DFT results

crystal; space group; case; functional; remark; result
BCo4Gd; P6/mmm, #191; neutral Co vacancy (V_Co) (6-fold site), supercell size: 36 atoms; r²SCAN; -; "density of states within about 0.4 eV of the Fermi energy 0.806 states/eV per atom; spin polarisation near the Fermi level -51.76 %; net spin magnetization integrated over the cell 66.55 Bohr magnetons; largest atomic spin magnetic moment 6.891 Bohr magnetons"
Zr5Te4; I4/m; Hf substituting for Zr (7-fold site), 1 in 15; optB88-vdW; -; density of states within about 0.4 eV of the Fermi energy 0.684 states/eV per atom
LaIr2Ga2; I4/mmm; neutral La-on-Ga antisite, 25-atom cell; r2SCAN-L; -; density of states within about 0.4 eV of the Fermi energy 0.427 states/eV per atom
SmTl9Te6; I4/m; -; HSE12s; -; "density of states within about 0.4 eV of the Fermi energy 0.418 states/eV per atom; spin polarisation near the Fermi level 21.76 %; largest atomic spin magnetic moment 5.932 Bohr magnetons"
AsSb3Te3; C2/m, #12; -; optPBE-vdW; -; density of states within about 0.4 eV of the Fermi energy 0.179 states/eV per atom
AsPdSr; P63/mmc, #194; Co replacing Pd (Co_Pd), 1 out of 8; PBEsol+SOC; doubtful; density of states within about 0.4 eV of the Fermi energy 0.570 states/eV per atom
Zr6AgIn; Pm-3; Ga substituting for In, 1 in 4; HSE06; -; density of states within about 0.4 eV of the Fermi energy 0.731 states/eV per atom
Mo8Cr; I4/mmm; -; LDA; -; density of states within about 0.4 eV of the Fermi energy 0.728 states/eV per atom